DFT results

La6Co11Ga3 (I-42m) / r2SCAN+rVV10 / magnetic moment 0.8 μ_B/atom
GaAl2P3 (Cmc21), H interstitial / r2SCAN (remark: may include the filling of a band) / H binding energy (one added atom) -2.03 eV
TaFe3 (P63/mmc) / r2SCAN / volume 13 Å^3/atom
LiTlZn14S16 (P3m1) / r2SCANh / calculated band gap 2.0 eV